CuAl₂ (θ phase) (211) twin boundary with Co on Cu sites, solute concentration at the boundary of 1 atom/0.74 nm²; GGA-PBEsol (remark: not checked against measurements); Rice-Wang change in work of separation per solute atom, solute at its most stable site on either fracture surface (negative if embrittling) 0.04 eV
Sn at the Σ17 (530)[001] symmetric tilt grain boundary in bcc Mo, one solute atom per 0.87 nm²; RPBE (remark: only its sign in r2SCAN was checked against measurements); Rice-Wang change in work of separation per solute atom, solute left in its as-cleaved position (negative if embrittling) -1.36 eV
F-doped (101̄1)[12̄10] symmetric tilt GB in hcp Ru, solute concentration at the boundary of 1 atom/0.66 nm²; RPBE (remark: only its sign in r2SCAN was checked against measurements); Rice-Wang change in work of separation per solute atom, solute at its most stable site on either fracture surface (negative if embrittling) -4.39 eV
interstitial C at the Σ7 (321)[-111] symmetric tilt grain boundary in CsCl-type NiAl, solute concentration at the boundary of 1 atom/0.92 nm²; GGA-PBEsol (remark: not checked against measurements); Rice-Wang change in work of separation per solute atom, solute at its most stable site on either fracture surface (negative if embrittling) 0.28 eV
Σ5 (310)[001] symmetric tilt CSL boundary in L1₂ Al₃Sc with Al substituted by Ru, solute concentration at the boundary of 1 atom/1.06 nm²; GGA-PBEsol (remark: not checked against measurements); Rice-Wang change in work of separation per solute atom, solute at its most stable site on either fracture surface (negative if embrittling) 0.83 eV
Cl at the Σ17 (410)[001] symmetric tilt grain boundary in fcc Cu, one solute atom per 0.79 nm²; r²SCAN (remark: only its sign was checked against measurements); Rice-Wang change in work of separation per solute atom, solute at its most stable site on either fracture surface (negative if embrittling) -2.92 eV; solute-induced change in work of separation, with the solute at its most stable site on either fracture surface -0.59 J m-2
W at the Ir(111)/α-quartz SiO₂(0001) coincidence interface with O-terminated SiO₂, 1 solute per 0.83 nm², 13:4 surface unit cell match, twist angle 13.9°, SiO₂ strain -0.4% and -0.4%; RPBE (remark: the same calculation in r2SCAN missed its lab check; an idealized interface, with no sites tried inside the SiO2; the partner has distorted; the fracture surfaces are metastable; the bare oxygen-rich face may have a lower form); Rice-Wang strengthening energy per solute atom (positive = strengthening, negative = embrittling), solute remaining on the Ir surface 0.90 eV
C at the coincidence interface of Cu(111) with bcc Ta(110), one solute atom per 0.78 nm², matched at 14:10 surface cells, rotated by 10.2°, Ta strained by 3.1% and -2.7%; RPBE (remark: the same calculation in r2SCAN missed its lab check; an idealized interface, with no sites tried inside the Ta; the conductor would break within itself first); Rice-Wang strengthening energy per solute atom (positive = strengthening, negative = embrittling), solute remaining on the Ta surface -0.55 eV
Rh(111)/bcc Ta(110) CSL heterointerface containing Cl, one impurity atom per 0.75 nm², near-coincidence match of 6:5 surface cells, in-plane rotation 19.5°, misfit accommodated by straining the tantalum -0.4% and -2.4%; r²SCAN (remark: this method missed its lab check; an idealized interface, with no sites tried inside the Ta; the host has moments that may be an artifact; the conductor would break within itself first); Rice-Wang strengthening energy per solute atom (positive = strengthening, negative = embrittling), solute remaining on the Ta surface -5.38 eV; Δ(2γ_int), solute on the Ta fracture surface -1.15 J m-2
In at the Cu(111)/Ta₂N(0001) coincidence interface (trigonal Ta₂N, Ta-terminated), 1 solute per 0.72 nm², 13:9 surface unit cell match, twist angle 13.9°, Ta₂N strain -1.2% and -1.2%; RPBE (remark: the same calculation in r2SCAN missed its lab check; an idealized interface, with no sites tried inside the Ta2N; the conductor would break within itself first); Rice-Wang strengthening energy per solute atom (positive = strengthening, negative = embrittling), solute remaining on the Cu surface -0.68 eV
boron impurity at the CSL Σ3 (111)[11̄0] symmetric tilt boundary in face-centred cubic iridium, solute concentration at the boundary of 1 atom/0.77 nm²; r²SCAN (remark: only its sign was checked against measurements); Rice-Wang change in work of separation per solute atom, solute left in its as-cleaved position (negative if embrittling) -0.53 eV; ΔW_sep per unit area, no solute redistribution after cleavage -0.11 J m-2
tin impurity at the CSL Σ3 (112)[11̄0] symmetric tilt boundary in face-centred cubic rhodium, solute concentration at the boundary of 1 atom/0.71 nm²; GGA-PBEsol (remark: only its sign in r2SCAN was checked against measurements); Rice-Wang change in work of separation per solute atom, solute at its most stable site on either fracture surface (negative if embrittling) -1.47 eV
C at an interstitial site of the Σ5 (210)[001] symmetrical tilt boundary in CsCl-structured RuAl, solute concentration at the boundary of 1 atom/1.19 nm²; r²SCAN (remark: not checked against measurements; the host has moments that may be an artifact); Rice-Wang change in work of separation per solute atom, solute at its most stable site on either fracture surface (negative if embrittling) -0.59 eV; solute-induced change in work of separation, with the solute at its most stable site on either fracture surface -0.08 J m-2; free surface segregation energy E_seg (bulk RuAl interstitial reference, solute in its lowest-energy site on either fracture surface, exothermic negative) -1.20 eV
F at the coincidence interface of Cu(111) with N-terminated TiN(111), one solute atom per 0.66 nm², matched at 4:3 surface cells, rotated by 30°, TiN strained by -2.4% and -2.4%; r²SCAN (remark: this method missed its lab check; an idealized interface, with no sites tried inside the TiN); Rice-Wang strengthening energy per solute atom (positive = strengthening, negative = embrittling), solute remaining on the TiN surface -2.65 eV; solute-induced change in the work of separation per unit area, with the solute left on the TiN fracture surface -0.64 J m-2
C (interstitial) at the (111) Al₃Sc // (0001) Ru coincidence interface, one impurity atom per 0.87 nm², near-coincidence match of 3:13 surface cells, in-plane rotation 16.1°, misfit accommodated by straining the ruthenium 2.7% and 2.7%; r²SCAN (remark: this method missed its lab check; an idealized interface, with no sites tried inside the Ru; the conductor would break within itself first); Rice-Wang strengthening energy per solute atom (positive = strengthening, negative = embrittling), solute remaining on the Ru surface -0.72 eV; Δ(2γ_int), solute on the Ru fracture surface -0.13 J m-2
manganese substituted for silicon at the coincidence interface between silicon-terminated CoSi₂(111) and beta-Si₃N₄(0001), 1 solute per 0.49 nm², 4:1 surface unit cell match, twist angle 0°, Si₃N₄ strain -1.2% and -1.2%; RPBE (remark: the same calculation in r2SCAN missed its lab check; an idealized interface, with no sites tried inside the Si3N4; the fracture surfaces are metastable); Rice-Wang strengthening energy per solute atom (positive = strengthening, negative = embrittling), solute remaining on the CoSi₂ surface -0.44 eV
Al at the Ir(111)/TiN(111) coincidence interface with N-terminated TiN, 1 solute per 1.02 nm², 16:13 surface unit cell match, twist angle 13.9°, TiN strain 0.8% and 0.8%; GGA-PBEsol (remark: the same calculation in r2SCAN missed its lab check; an idealized interface, with no sites tried inside the TiN); Rice-Wang strengthening energy per solute atom (positive = strengthening, negative = embrittling), solute remaining on the Ir surface 0.04 eV
Nb at the Mo(110)/α-quartz SiO₂(0001) coincidence interface with O-terminated SiO₂, 1 solute per 1.19 nm², 17:6 surface unit cell match, twist angle 4.7°, SiO₂ strain -0.9% and -4.3%; RPBE (remark: the same calculation in r2SCAN missed its lab check; an idealized interface, with no sites tried inside the SiO2; the partner has distorted; the conductor would break within itself first; the fracture surfaces are metastable; the bare oxygen-rich face may have a lower form); Rice-Wang strengthening energy per solute atom (positive = strengthening, negative = embrittling), solute remaining on the Mo surface 0.48 eV
interstitial Cu at the (101̄2) twin boundary in TaN with the WC structure, solute concentration at the boundary of 1 atom/0.69 nm²; RPBE (remark: not checked against measurements); Rice-Wang change in work of separation per solute atom, solute at its most stable site on either fracture surface (negative if embrittling) -2.75 eV
MnP-type NiSi with Co substituted on Ni sites at the (110) twin boundary, solute concentration at the boundary of 1 atom/0.68 nm²; RPBE (remark: not checked against measurements; the fracture surfaces are metastable); Rice-Wang change in work of separation per solute atom, solute left in its as-cleaved position (negative if embrittling) 0.45 eV
Mo at the coincidence interface of Cu(111) with β-Si3N4(0001), one solute atom per 0.50 nm², matched at 9:1 surface cells, rotated by 0°, Si3N4 strained by -0.3% and -0.3%; GGA-PBEsol (remark: the same calculation in r2SCAN missed its lab check; an idealized interface, with no sites tried inside the Si3N4; the conductor would break within itself first; the fracture surfaces are metastable; includes a transfer of charge that parted faces wouldn't have); Rice-Wang strengthening energy per solute atom (positive = strengthening, negative = embrittling), solute remaining on the Si₃N₄ surface -0.27 eV
Cl-segregated Cu(111)/wz-AlN(0001) coincidence interface, Al-terminated, 1 solute per 0.72 nm², 13:9 surface unit cell match, twist angle 13.9°, AlN strain -2.2% and -2.2%; r²SCAN (remark: this method missed its lab check; an idealized interface, with no sites tried inside the AlN; the conductor would break within itself first); Rice-Wang strengthening energy per solute atom (positive = strengthening, negative = embrittling), solute remaining on the Cu surface -1.93 eV; Δ(2γ_int), solute on the Cu fracture surface -0.43 J m-2
interstitial B at the Σ11 symmetric tilt grain boundary (113)[11̄0] in NiSi₂ with the fluorite (CaF2) structure, solute concentration at the boundary of 1 atom/0.72 nm²; GGA-PBEsol (remark: not checked against measurements); Rice-Wang change in work of separation per solute atom, solute left in its as-cleaved position (negative if embrittling) 0.91 eV
Mo at the coincidence interface of Ru(0001) with N-terminated TiN(111), one solute atom per 1.01 nm², matched at 16:13 surface cells, rotated by 13.9°, TiN strained by 0.3% and 0.3%; r²SCAN (remark: this method missed its lab check; an idealized interface, with no sites tried inside the TiN); Rice-Wang strengthening energy per solute atom (positive = strengthening, negative = embrittling), solute remaining on the Ru surface 0.59 eV; Δ(2γ_int), solute on the Ru fracture surface 0.09 J m-2